Calculated properties

H-passivated Si(100)-2×1 surface made up of H–Si–Si–H dimers, band of the Si-C stretch of CH bonded to two C and Si (mixed with the motion of the slab's own bonds; one mode per cell) at the reacting site after the step Si-H* + CoCp2 → Si-C5H5* + CoH(C5H5), supercell cross-section 1.2 nm² / r²SCAN+rVV10 (remark: the product may have lower forms; less sure, as it couples to atoms that were held) / harmonic vibrational frequency: 458 cm-1 / harmonic wavenumber with deuterium substituted for hydrogen: 429 cm-1
the reactant complex of the gas-phase protolysis RuF5 + (CH3)3CNH2 → Ru((CH3)3CNH)F4 + HF, quartet / PBE0-D3(BJ)//ωB97X-D3(BJ) (remark: not checked against measurements) / ΔH_298 with respect to the isolated reactants: -235.0 kJ/mol
amorphous indium gallium zinc oxide with an atomic ratio of In:Ga:Zn = 2:3:1, O atom (bonded to 3 Ga; 2.90 Å from the defect) at an O vacancy (charge 0; the missing O was bonded to 2 In and 2 Ga; nearest metals Ga at 1.6 Å, In at 1.8 Å, In at 2.5 Å, Ga at 2.8 Å and Zn at 2.9 Å) / HSE06 on r²SCAN geometries (remark: such values missed their lab check; a learned potential made the glass) / ¹⁷O C_Q: 5.59 MHz
Ge on Ta's site in amorphous Ru37Ta37N26, mean over sites / DFT (r2SCAN) (remark: not checked against measurements; a learned potential made the glass; only 1 site gave a value; sites were chosen for an easy hop of the host's atom) / vacancy-mediated migration barrier into an adjacent Ta vacancy: 0.66 eV
α-Al2O3 in R-3c, La on Al's site next to Y on Al's site, charge +2, spin 1, about C1 symmetry, nucleus: O with 3 Al at 1.88 to 1.97 Å, 1 O at 2.14 Å and 1 Y at 2.52 Å, 7.27 Å from the atom with the most spin / r²SCAN on HSE06 geometries / ¹⁷O quadrupolar coupling constant C_Q: -6.87 MHz / Voronoi atomic spin population ρ: 0.460 electrons
single adsorbed bismuth atom on the uncovered (100) facet of c-TaN in its distorted geometry / transition-state theory on r²SCAN+rVV10 with rev-vdW-DF2's prefactor (remark: this method missed its lab check on barriers; the slab's magnetism may be an artefact; a soft, vacancy-free slab, unlike the real crystal) / single-path hopping rate in the most favorable direction at 25 °C: 1.7e+07 s⁻¹ / single-path hopping rate in the most favorable direction at 100 °C: 1.5e+08 s⁻¹ / single-path hopping rate in the most favorable direction at 250 °C: 1.8e+09 s⁻¹ / single-path hopping rate in the most favorable direction at 400 °C: 7.2e+09 s⁻¹
rutile GeO2 in P42/mnm, As on Ge's site next to As on Ge's site, charge 0, atom: O with 2 As at 1.77 to 2.14 Å and 1 Ge at 1.89 Å, 1.8 Å from the defect / HSE06 ΔSCF on r²SCAN geometries (remark: such values missed their lab check) / binding-energy shift of the O 1s photoemission peak from its position in the defect-free material: -0.54 eV
the gas-phase abstraction Nb((CH3)3CN)(N(CH3)2)3 + OH → Nb(CH3C(CH2)(CH3)N)(N(CH3)2)3 + H2O / ωB97X-D3(BJ) / Hirshfeld charge q(Nb) in the first product: 0.78 e / O-H distance (new bond, second product): 0.96 angstrom / O–H Mayer bond order in the second product (new bond): 1.00 / q_Hirshfeld(O) in product 2: -0.33 e
amorphous In-Ga oxide (In:Ga = 1:1), O atom (bonded to 2 In and 1 Ga; 2.44 Å from the defect) at interstitial H (charge +1; as a hydroxyl; nearest metals In at 2.5 Å, In at 2.6 Å, In at 2.7 Å, Ga at 2.8 Å and Ga at 2.8 Å) / HSE06 on r²SCAN geometries (remark: such values missed their lab check; a learned potential made the glass; includes a lasting rearrangement of the glass) / ¹⁷O C_Q: 4.23 MHz
bilayer of GaSe-type Ga2SeTe (Se-Ga-Ga-Te from the bottom) in AbbA AccA stacking, anion positions in capital letters, lowest atomic plane first / rev-vdW-DF2 (remark: not checked against measurements) / change in electrostatic potential from the bottom vacuum to the top vacuum: 719.0 mV
gas-phase dissociation Zr(OMe)4(OMe2) → Zr(OMe)3(OMe2) + OCH3 / PBE0-D3(BJ)//ωB97X-D3(BJ) (remark: not checked against measurements) / bond dissociation energy D_0: 4.61 eV
third transition state in the aqueous cleavage of the Si-Si bond of SiF3-SiF3 (a cluster model of silicon) by water, 3 further explicit waters, in pure water, associative path; at this point: Si-Si breaks / ωB97M-V/SMD//B3LYP-D4 / WBI(Si–Si_leaving): 0.20 / IAO charge on the central Si atom: 2.03 e / partial charge on the leaving silicon from intrinsic atomic orbital analysis: 1.06 e
oxygen transfer from adsorbed MoOBr3 to the Si-terminated (10-11) surface of hexagonal MoSi2 to form adsorbed MoBr3 / harmonic transition-state theory on optB88-vdW//rev-vdW-DF2 (remark: the same calculation in rev-vdW-DF2 missed its lab check on barriers; the surface itself rearranges; further bonds break past the saddle) / log10 of the forward rate coefficient in s⁻¹ at 200 °C: 3.7 / log10 of the forward rate coefficient in s⁻¹ at 300 °C: 5.3 / log10 of the forward rate coefficient in s⁻¹ at 400 °C: 6.4 / log₁₀(k_−1/s⁻¹), reverse step, per site with θ = 1 for each reacting adsorbate, T = 300 °C: 4.7
bare monoclinic-phase HfO2 (-111) substrate, surface O atom (bonded to 2 Hf, and to C of the adsorbate; 0.1 Å above the adsorbate-free surface's top heavy atom) beside intact adsorbed hexafluorobutadiene, adsorbed at a surface density of 0.76 × 10¹⁴ per cm² / PBEsol ΔSCF on r²SCAN+rVV10 geometries (remark: its lab check passed, but had no case like this; at best metastable, as a reacted form is lower) / E_B(O 1s) (adsorbate-free surface E_vac = 0, calibrated to one experimental line): 537.59 eV / oxygen 1s core-electron binding energy shift (ΔCEBE) from the same level in the substrate: 1.94 eV
product adduct in the gas-phase ligand-exchange reaction of SiH3N(CH3)2 with BBr3 to give SiH2BrN(CH3)2 and BHBr2, 2S+1 = 1 / ωB97X-D3(BJ) / B-H bond distance (bond that forms during the reaction): 1.20 angstrom / Mayer bond order (MBO) of the B–H bond created during the reaction: 0.98
lanthanum and molybdenum co-doped ZrO2, antipolar orthorhombic phase (Pbca), at 6.25% and 3.12% of cation sites, respectively, relaxed lattice parameters and positions (zero stress), one Zr29La2MoO64 SQS, no configurational averaging / HSE06 on r²SCAN+rVV10 geometries (remark: not checked against measurements) / calculated VBM–CBM gap (counting any defect levels): 3.24 eV
bare (111)-oriented iridium surface, adsorbed product of the step W(CO)6 → W(CO)5* + CO*, adsorbed at a surface density of 0.98 × 10¹⁴ per cm² / r²SCAN on r²SCAN+rVV10 geometries (remark: the product may have lower forms) / Φ_(surface+adsorbate): 5.82 eV
the reaction Ti(CH3)2Cp2* → Ti(CH2)(CH3)Cp2* + H* on Si-terminated C54-TiSi2(111) precovered with 8.8 Si per nm², 1.82 nm² cell / harmonic transition-state theory on rev-vdW-DF2 (remark: this method missed its lab check on clean surfaces' barriers; the search may have missed a lower arrangement of the layer; only an estimate, as no saddle converged; may be too fast, as any rise to the separated fragments isn't counted) / log10 of the fraction of gas-phase collisions with the surface that lead to reaction at 300 °C: -4.1
amorphous Ga-Zn oxide (Ga:Zn = 1:2), O atom (neighbours Zn at 1.92 Å (which has 3 O), Zn at 1.93 Å (4 O), Zn at 1.95 Å (4 O), Zn at 2.08 Å (5 O); 3.52 Å from the defect) at an O vacancy holding one H (charge 0; as H on metal; the missing O was bonded to 1 Ga and 3 Zn; nearest metals Zn at 1.7 Å, Zn at 2.0 Å, Zn at 2.1 Å, Ga at 2.2 Å and Zn at 3.3 Å) / LAK on r²SCAN geometries (remark: not checked against measurements; a learned potential made the glass; this form is never the stable one in HSE06) / ¹⁷O Fermi contact term: -50.6 MHz / principal ¹⁷O hyperfine coupling constant of smallest magnitude: -41.6 MHz / intermediate-magnitude ¹⁷O A-tensor principal component: -41.6 MHz / principal ¹⁷O HFCC (largest in magnitude): -68.7 MHz
Si dangling bond (backed by three O) with added SH near the interface of SiO2 on Si0.5Ge0.5(001) strained to Si, z = 3.2 Å into amorphous SiO2, with z = 0 at interface 2 / DFT (r2SCAN) (remark: one site in one model; shallow levels aren't counted; a lower structure may be missing; its depth differs with its charge) / sole stable charge state within the Si0.5Ge0.5 band gap: 0.00 e
H-covered Ge(001)-2×1, reaction H* + H* → H2(g) (recombinative desorption) at facing atoms of two dimer rows (Ge-H and Sn-H), 2.56 nm² cell / r²SCAN+rVV10 (remark: this method missed its lab check on barriers) / activation energy: 1.68 eV / E_b,rev referenced to the adsorbed products: 0.37 eV
bixbyite indium sesquioxide, Se_O defect, spin magnetic moments of 1 and 0 μB in charge states +3 and +2, respectively, metastable in charge state +2 / hybrid DFT (HSE06) (remark: it has rearranged away from the named sites; one charge is never the lowest (negative U); the host also self-traps holes; such energies were too low in their lab check) / photon energy of vertical emission on hole capture at charge +2, if radiative: 0.05 eV / vertical photoionization energy for hole emission from charge state +3: 2.41 eV
clean AlSb(110), reaction H2O(g) → OH* + H* (dissociative adsorption; OH goes to the Al atom and H to the Sb atom) at two bonded surface atoms (bare Al and bare Sb), 1.61 nm² cell / r²SCAN+rVV10 / zero-point vibrational energy (ZPVE) correction to the barrier height, measured from the adsorbed state: -0.19 eV / change in the transition-state energy on including ZPE, versus separated reactants: -0.09 eV / ZPE(adsorbed state before reaction) − ZPE(separated reactants): 0.10 eV / difference in zero-point energy between the product and the separated reactants (product minus reactants): -0.05 eV
amorphous indium gallium zinc oxide with an atomic ratio of In:Ga:Zn = 2:1:1, Zn atom (bonded to 4 O; 3.19 Å from the defect) at an O vacancy with one H 2.3 Å away (charge -1; as H on metal; the missing O was bonded to 1 In and 2 Ga; the metals nearest to the vacant site are Ga at 1.7 Å, In at 1.7 Å, Ga at 2.2 Å, Zn at 3.2 Å and In at 3.2 Å) / HSE06 on r²SCAN geometries (remark: such values missed their lab check; a learned potential made the glass; it may ionize in a larger cell; metals trap two of the electrons, and in HSE06 such forms are almost never as stable as charge +1; the sign means little, as η is near 1) / C_Q(⁶⁷Zn): -27.0 MHz
wurtzite GaN alloyed with Sr and Sn at 16.7% and 16.7% of the cation sites, respectively, unstressed, one Ga32Sr8Sn8N48 SQS, uniform polarity inversion across the flat-layer hexagonal state / DFT (LDA) (remark: the same calculation in r2SCAN+rVV10 missed its lab check; real films switch at far lower fields) / intrinsic E_c from the steepest slope of the path (forward): 35.1 MV/cm / intrinsic coercive field from the maximum slope of the switching path, backward: 32.3 MV/cm
adsorbed Ni monomer at a type-B step (triangular microfacet) on Pd(111) / RPBE (remark: the same calculation in r2SCAN+rVV10 missed its lab check on barriers; the slab's magnetism may be an artefact) / upper-terrace diffusion barrier (hopping): 0.144 eV / hopping activation energy along the base of the step: 0.330 eV / interlayer hopping barrier E_a, upper step edge → lower terrace: 0.630 eV / saddle-point energy for hopping down the step relative to the terrace-diffusion saddle point: 0.503 eV / interlayer diffusion barrier by the exchange (push-out) mechanism, from the upper step edge: 0.205 eV / Ehrlich–Schwoebel barrier for exchange (step-descent saddle energy minus terrace saddle energy): 0.078 eV
indium gallium oxide (amorphous, 1 In per 5 Ga), O atom (bonded to 1 In and 2 Ga; 3.98 Å from the defect) at interstitial H (charge -1; as a hydroxyl; nearest metals Ga at 2.4 Å, In at 2.6 Å, Ga at 2.7 Å, Ga at 2.9 Å and Ga at 2.9 Å) / DFT (r2SCAN) (remark: not checked against measurements; a learned potential made the glass; metals trap two of the electrons, and in HSE06 such forms are almost never as stable as charge +1; without the cell's charged background, about 0.2 eV higher per unit of positive charge; with the core hole its sign may differ) / initial-state ΔBE(O 1s) vs. the O mean in the defect-free film: 0.26 eV / initial-state O 1s core-level binding energy shift relative to the same atom in the defect-free structure: -0.19 eV
gaseous ReOBr, name: bromooxorhenium / G0W0@ωB97X-D3(BJ)//ωB97X-D3(BJ) (remark: not checked against measurements) / binding energy of occupied level 7 counted down from the HOMO, degenerate levels counted once: 11.9 eV / binding energy of occupied level 8 counted down from the HOMO, degenerate levels counted once: 12.6 eV / binding energy of occupied level 9 counted down from the HOMO, degenerate levels counted once: 13.0 eV / binding energy of occupied level 10 counted down from the HOMO, degenerate levels counted once: 14.1 eV / binding energy of occupied level 11 counted down from the HOMO, degenerate levels counted once: 14.6 eV / binding energy of occupied level 12 counted down from the HOMO, degenerate levels counted once: 15.1 eV
Ti2CN in No. 141, Sb_i defect, alloy with ordered site occupancies / PBEsol on r²SCAN geometries (remark: not checked against measurements; it pushes an atom of N off its site) / dissolution energy of Sb, referenced to bulk Sb: 11.47 eV
gaseous Cu(NHMe), name: (methylamido)copper / binary-encounter-Bethe (BEB) theory on G0W0 levels//ωB97X-D3(BJ) (remark: not checked against measurements) / total electron ionization cross section at 8 eV: 0.0613 Å² / total electron ionization cross section at 10 eV: 0.434 Å² / total electron ionization cross section at 12 eV: 1.03 Å² / total electron ionization cross section at 15 eV: 2.11 Å² / total electron ionization cross section at 20 eV: 4.09 Å² / total electron ionization cross section at 30 eV: 6.86 Å²
SiC in P63mc, recoiling C atom, 4H polytype, on one of the polytype's inequivalent sites, bonded to 4 Si, 192-atom cell at 0 K, kicked about 3° off [10-10], 59° from pointing at a bonded neighbour, on a line that passes 0.7 Å from the Si atom 3.5 Å ahead, one trajectory after a recoil of 32.6 eV / HSE06 on r²SCAN geometries (remark: not checked against measurements; run without spin, though a magnetic state lies lower) / E_stored (relaxed defect configuration): 11.72 eV
aqueous cleavage of the Si-O bond of Si(C(CH3)3)(CH3)2-OSiH3 (a cluster model of a silylated oxide or low-k film) by F⁻, with 3 extra explicit water molecules and 1 M etchant, via an associative route / ωB97M-V/SMD//B3LYP-D4 (remark: this method missed its lab check) / Gibbs free energy of the reactant complex relative to the separated reactants at 25 °C: 34.3 kJ/mol / activation free energy from the separated reactants to the first transition state (Si–F bond formation) at 25 °C: 97.8 kJ/mol / ΔG(INT) vs. separated reactants (adduct, 25 °C): 94.8 kJ/mol / Gibbs free energy of TS2 (Si–O bond cleavage) relative to the separated reactants at 25 °C: 106.1 kJ/mol / Gibbs free energy of the product complex relative to the separated reactants at 25 °C: 53.6 kJ/mol